Calculated properties

DFT (r2SCAN) gives an O atom (bonded to 2 In and 1 Ga; 1.57 Å from the defect) at interstitial H (charge -1; as a hydroxyl; nearest metals Zn at 2.5 Å, Zn at 2.6 Å, Zn at 2.6 Å, In at 2.9 Å and In at 2.9 Å) in amorphous phase of In-Ga-Zn-O with 5:1:3 cation stoichiometry (remark: such values missed their lab check; a learned potential made the glass; metals trap two of the electrons, and in HSE06 such forms are almost never as stable as charge +1; includes a lasting rearrangement of the glass; the sign means little, as η is near 1) a C_Q(¹⁷O) of 3.45 MHz and an asymmetry parameter of the nuclear quadrupole interaction of 0.96.
DFT (r2SCAN) gives an O atom (bonded to 2 In and 2 Zn at 1.99 to 2.27 Å) in amorphous indium-zinc oxide (1:5 In:Zn) (defect-free, melt-quenched sample 2) (remark: such values missed their lab check; a learned potential made the glass) a C_Q(¹⁷O) of 2.27 MHz and an asymmetry parameter of the nuclear quadrupole interaction of 0.56.
LAK on r²SCAN geometries gives an O atom (bonded to 1 In, 2 Ga and 1 Zn; 3.63 Å from the defect) at interstitial H (charge -1; as a hydroxyl; nearest metals Ga at 2.5 Å, Ga at 2.7 Å, In at 2.8 Å, Ga at 3.2 Å and Zn at 3.2 Å) in InGaZnO$_{4}$ (amorphous) (remark: such values missed their lab check; a learned potential made the glass; it may ionize in a larger cell; metals trap two of the electrons, and in HSE06 such forms are almost never as stable as charge +1; includes a lasting rearrangement of the glass) a C_Q(¹⁷O) of -2.20 MHz.
HSE06 on r²SCAN geometries predicts that an O atom (bonded to 1 Ga and 2 Zn; 3.31 Å from the defect) at interstitial H (charge -1; as H on metal; nearest metals Zn at 1.6 Å, Zn at 2.0 Å, Zn at 2.5 Å, Zn at 2.7 Å and Zn at 3.1 Å) in amorphous In-Ga-Zn oxide (In:Ga:Zn = 1:1:4) (remark: such values missed their lab check; a learned potential made the glass; usually not the lowest form at this charge) has a C_Q(¹⁷O) of 4.58 MHz.
DFT (r2SCAN) predicts that an O atom (of a hydroxyl; neighbours In at 2.13 Å (which has 6 O), Ga at 2.20 Å (5 O), In at 2.25 Å (5 O); H at 0.972 Å; 0.97 Å from the defect) at interstitial H (charge +1; as a hydroxyl; nearest metals In at 2.8 Å, Ga at 2.9 Å, In at 2.9 Å, In at 3.1 Å and In at 3.1 Å) in amorphous indium-gallium oxide (3:1 In:Ga) (remark: such values missed their lab check; a learned potential made the glass; includes a lasting rearrangement of the glass) has a C_Q(¹⁷O) of -6.37 MHz and an asymmetry parameter of the nuclear quadrupole interaction of 0.26.
DFT (r2SCAN) predicts that an O atom (bonded to 4 In at 2.14 to 2.33 Å) in amorphous phase of In-Ga-Zn-O with 10:1:1 cation stoichiometry (defect-free, melt-quenched sample 1) (remark: such values missed their lab check; a learned potential made the glass) has a C_Q(¹⁷O) of 1.24 MHz and an asymmetry parameter of the nuclear quadrupole interaction of 0.64.
HSE06 on r²SCAN geometries gives an O atom (bonded to 3 Ga; to 1 In and 3 Ga without the defect; 3.04 Å from the defect) at interstitial H (charge +1; as a hydroxyl; nearest metals Ga at 2.4 Å, Ga at 2.6 Å, In at 2.6 Å, Ga at 2.8 Å and Ga at 2.9 Å) in amorphous phase of In-Ga-Zn-O with 1:4:1 cation stoichiometry (remark: such values missed their lab check; a learned potential made the glass; includes a lasting rearrangement of the glass) a C_Q(¹⁷O) of 6.28 MHz.
HSE06 on r²SCAN geometries predicts that an O atom (bonded to 2 In and 1 Ga; 3.82 Å from the defect) at interstitial H (charge -1; as a hydroxyl; nearest metals In at 2.6 Å, Ga at 2.6 Å, In at 2.6 Å, Ga at 2.9 Å and Ga at 3.3 Å) in amorphous phase of In-Ga-Zn-O with 1:2:1 cation stoichiometry (remark: such values missed their lab check; a learned potential made the glass; metals trap two of the electrons, and in HSE06 such forms are almost never as stable as charge +1; includes a lasting rearrangement of the glass) has a C_Q(¹⁷O) of 5.16 MHz.
LAK on r²SCAN geometries predicts that an O atom (bonded to 3 In and 1 Zn at 2.03 to 2.38 Å) in amorphous indium-zinc oxide (1:1 In:Zn) (defect-free, melt-quenched sample 3) (remark: such values missed their lab check; a learned potential made the glass) has a C_Q(¹⁷O) of 2.08 MHz.
HSE06 on r²SCAN geometries predicts that an O atom (bonded to 2 In and 1 Ga; 2.94 Å from the defect) at an O vacancy holding two H (charge 0; as two H on metals; the missing O was bonded to 4 In; nearest metals In at 1.9 Å, In at 2.4 Å, In at 2.6 Å, In at 3.5 Å and In at 3.6 Å) in amorphous phase of In-Ga-Zn-O with 2:1:1 cation stoichiometry (remark: such values missed their lab check; a learned potential made the glass; includes a lasting rearrangement of the glass) has a C_Q(¹⁷O) of 6.06 MHz.
HSE06 on r²SCAN geometries predicts that an O atom (bonded to 1 In, 1 Ga and 1 Zn; to 1 In, 1 Ga and 2 Zn without the defect; 1.80 Å from the defect) at interstitial H (charge +1; as a hydroxyl; nearest metals In at 2.6 Å, In at 2.7 Å, In at 2.7 Å, Zn at 2.9 Å and Ga at 3.0 Å) in amorphous phase of In-Ga-Zn-O with 3:1:2 cation stoichiometry (remark: such values missed their lab check; a learned potential made the glass; the structure isn't a minimum in HSE06) has a C_Q(¹⁷O) of 4.11 MHz.
HSE06 on r²SCAN geometries gives an O atom (bonded to 1 In, 1 Ga and 1 Zn; 2.85 Å from the defect) at an O vacancy holding two H (charge +2; as one H on metal and a hydroxyl; the missing O was bonded to 2 In, 1 Ga and 1 Zn; nearest metals Ga at 1.9 Å, Zn at 2.4 Å, In at 2.7 Å, In at 3.0 Å and In at 3.7 Å) in amorphous phase of In-Ga-Zn-O with 3:2:1 cation stoichiometry (remark: such values missed their lab check; a learned potential made the glass) a C_Q(¹⁷O) of 5.55 MHz.
LAK on r²SCAN geometries predicts that an O atom (bonded to 1 In and 4 Zn; to 1 In and 3 Zn without the defect; 3.57 Å from the defect) at an O vacancy holding two H (charge +2; as one H on metal and a hydroxyl; the missing O was bonded to 2 In and 2 Zn; nearest metals Zn at 1.8 Å, Zn at 2.3 Å, In at 2.5 Å, In at 2.6 Å and Zn at 2.8 Å) in amorphous indium-zinc oxide (1:3 In:Zn) (remark: such values missed their lab check; a learned potential made the glass) has a C_Q(¹⁷O) of 1.42 MHz.
DFT (r2SCAN) gives an O atom (bonded to 1 Ga and 2 Zn; 2.85 Å from the defect) at an O vacancy holding one H (charge +1; as H on metal; the missing O was bonded to 3 Ga; nearest metals Ga at 1.8 Å, Ga at 2.0 Å, Ga at 2.0 Å, Zn at 3.2 Å and Ga at 3.4 Å) in amorphous gallium-zinc oxide (5:1 Ga:Zn) (remark: such values missed their lab check; a learned potential made the glass; includes a lasting rearrangement of the glass) a C_Q(¹⁷O) of 5.30 MHz and an asymmetry parameter of the nuclear quadrupole interaction of 0.37.
HSE06 on r²SCAN geometries predicts that an O atom (bonded to 2 In and 2 Zn; 2.78 Å from the defect) at an O vacancy holding two H (charge +2; as one H on metal and a hydroxyl; the missing O was bonded to 2 In and 2 Zn; nearest metals Zn at 1.9 Å, In at 2.0 Å, In at 2.3 Å, Zn at 3.0 Å and Zn at 3.5 Å) in amorphous In-Zn oxide (In:Zn = 1:2) (remark: such values missed their lab check; a learned potential made the glass; the sign means little, as η is near 1) has a C_Q(¹⁷O) of 1.76 MHz.
LAK on r²SCAN geometries gives an O atom (bonded to 4 In; 3.34 Å from the defect) at interstitial H (charge -1; as H on metal; nearest metals Zn at 1.6 Å, In at 2.1 Å, Ga at 2.7 Å, In at 2.8 Å and In at 3.3 Å) in amorphous In-Ga-Zn oxide (In:Ga:Zn = 2:2:1) (remark: such values missed their lab check; a learned potential made the glass; usually not the lowest form at this charge; includes a lasting rearrangement of the glass) a C_Q(¹⁷O) of -2.40 MHz.
DFT (r2SCAN) gives an O atom (bonded to 2 Ga and 1 Zn; to 1 In, 2 Ga and 1 Zn without the defect; 2.48 Å from the defect) at an O vacancy holding two H (charge 0; as two H on metals; the missing O was bonded to 2 In and 1 Ga; nearest metals In at 1.8 Å, Ga at 1.8 Å, In at 2.3 Å, Ga at 3.1 Å and Ga at 3.2 Å) in amorphous phase of In-Ga-Zn-O with 1:3:2 cation stoichiometry (remark: such values missed their lab check; a learned potential made the glass) a C_Q(¹⁷O) of 4.25 MHz and an asymmetry parameter of the nuclear quadrupole interaction of 0.56.
HSE06 on r²SCAN geometries predicts that an O atom (bonded to 4 In; 3.00 Å from the defect) at interstitial H (charge -1; as H on metal; nearest metals In at 1.9 Å, In at 2.0 Å, In at 2.8 Å, In at 2.8 Å and In at 3.1 Å) in In$_{2}$O$_{3}$ (amorphous) (remark: such values missed their lab check; a learned potential made the glass; usually not the lowest form at this charge; includes a lasting rearrangement of the glass) has a C_Q(¹⁷O) of -2.74 MHz.
r²SCAN with semicore states predicts that an O atom (bonded to 3 In at 2.07 to 2.20 Å) in amorphous phase of In-Ga-Zn-O with 2:1:2 cation stoichiometry (defect-free, melt-quenched sample 1) (remark: such values missed their lab check; a learned potential made the glass) has a C_Q(¹⁷O) of 4.27 MHz.
HSE06 on r²SCAN geometries gives an O atom (bonded to 1 In, 1 Ga and 1 Zn; 2.83 Å from the defect) at interstitial H (charge +1; as a hydroxyl; nearest metals Ga at 2.4 Å, In at 2.6 Å, In at 2.7 Å, In at 2.8 Å and In at 3.1 Å) in amorphous phase of In-Ga-Zn-O with 2:1:3 cation stoichiometry (remark: such values missed their lab check; a learned potential made the glass) a C_Q(¹⁷O) of 3.16 MHz.
LAK on r²SCAN geometries gives an O atom (bonded to 1 Ga and 2 Zn; 3.13 Å from the defect) at interstitial H (charge -1; as a hydroxyl; nearest metals Zn at 2.4 Å, Ga at 2.5 Å, Zn at 2.5 Å, Zn at 2.5 Å and Ga at 3.0 Å) in amorphous Ga-Zn oxide (Ga:Zn = 1:2) (remark: such values missed their lab check; a learned potential made the glass; metals trap two of the electrons, and in HSE06 such forms are almost never as stable as charge +1; the sign means little, as η is near 1) a C_Q(¹⁷O) of -4.12 MHz.
HSE06 on r²SCAN geometries predicts that an O atom (neighbours Ga at 1.85 Å (which has 4 O), Ga at 1.87 Å (3 O), Zn at 2.17 Å (6 O); 2.92 Å from the defect) at an O vacancy (charge 0; the missing O was bonded to 2 Ga and 1 Zn; nearest metals Ga at 1.5 Å, Ga at 1.7 Å, Zn at 2.2 Å, Ga at 3.2 Å and Ga at 3.3 Å) in amorphous Ga-Zn oxide (Ga:Zn = 2:1) (remark: such values missed their lab check; a learned potential made the glass) has a C_Q(¹⁷O) of -3.83 MHz and an asymmetry parameter of the nuclear quadrupole interaction of 0.60.
DFT (r2SCAN) gives an O atom (bonded to 2 In, 1 Ga and 1 Zn; 2.77 Å from the defect) at an O vacancy holding two H (charge +2; as one H on metal and a hydroxyl; the missing O was bonded to 3 In; nearest metals In at 2.0 Å, In at 2.2 Å, In at 2.2 Å, Ga at 3.0 Å and Zn at 3.1 Å) in amorphous phase of In-Ga-Zn-O with 4:2:3 cation stoichiometry (remark: such values missed their lab check; a learned potential made the glass) a C_Q(¹⁷O) of -2.59 MHz and an asymmetry parameter of the nuclear quadrupole interaction of 0.68.
HSE06 on r²SCAN geometries gives an O atom (bonded to 3 Ga at 1.83 to 1.93 Å) in amorphous Ga2O3 (defect-free, quenched sample 1) (remark: such values missed their lab check; a learned potential made the glass) a C_Q(¹⁷O) of 5.91 MHz.
LAK on r²SCAN geometries gives an O atom (bonded to 3 Ga at 1.86 to 1.93 Å) (the higher in coupling of 2 such) in amorphous indium-gallium oxide (1:5 In:Ga) (defect-free, melt-quenched sample 1) (remark: such values missed their lab check; a learned potential made the glass) a C_Q(¹⁷O) of 5.70 MHz.
LAK on r²SCAN geometries gives an O atom (bonded to 1 In and 3 Zn; 3.14 Å from the defect) at interstitial H (charge -1; as H on metal; nearest metals In at 1.8 Å, Zn at 2.2 Å, Zn at 2.5 Å, Zn at 3.2 Å and In at 3.3 Å) in amorphous In-Ga-Zn oxide (In:Ga:Zn = 5:1:6) (remark: such values missed their lab check; a learned potential made the glass; usually not the lowest form at this charge) a C_Q(¹⁷O) of 3.33 MHz.
DFT (r2SCAN) predicts that an O atom (bonded to 2 In and 2 Zn; 2.26 Å from the defect) at interstitial H (charge -1; as a hydroxyl; nearest metals Ga at 2.5 Å, Zn at 2.7 Å, In at 2.7 Å, Zn at 3.1 Å and In at 3.2 Å) in amorphous phase of In-Ga-Zn-O with 4:1:1 cation stoichiometry (remark: such values missed their lab check; a learned potential made the glass; it may ionize in a larger cell; metals trap two of the electrons, and in HSE06 such forms are almost never as stable as charge +1) has a C_Q(¹⁷O) of -1.71 MHz and an asymmetry parameter of the nuclear quadrupole interaction of 0.03.
r²SCAN with semicore states predicts that an O atom (bonded to 2 Ga and 1 Zn at 1.84 to 2.15 Å) in amorphous phase of In-Ga-Zn-O with 1:1:2 cation stoichiometry (defect-free, melt-quenched sample 3) (remark: such values missed their lab check; a learned potential made the glass) has a C_Q(¹⁷O) of 4.95 MHz.